Computed values

Calculations on SnGa2La2 (Cmcm, No. 63) with r²SCAN yield a formation energy per atom of -0.8 eV atom⁻¹.